Simulation summary

[DFT (PBEsol)] LaRh2Zn4 (space group I4/mmm, No. 139), with the lattice vectors of LaRh2Cu4: computed band gap = 0.00 eV